formula & space group & system & functional & result \\
\hline
pyrochlore La2Hf2O7 & - & (110) facet, outermost layer a half-occupied layer of LaHf, subsurface 2 O & r²SCAN & theoretical energy gap at the surface 1.72 eV \\
AuAsO4 & C2/c & Mo on As's site, in equilibrium with the phases into which the crystal would decompose & r²SCAN with HSE06 band edges & ΔHf (EF = E_VBM + Eg/2) 1.15 eV \\